Calculated properties

When MnTiF6 in Fm-3m, cubic is calculated with WC, the V/N is 15.5 Å³ per atom.
We ran optB88-vdW on Pd2CuSn4 in R-3m, rhombohedral (+2% biaxial strain in the (11-20) plane) and found that its average DOS within approximately ±0.2 eV of the Fermi level is 0.390 states/eV per atom.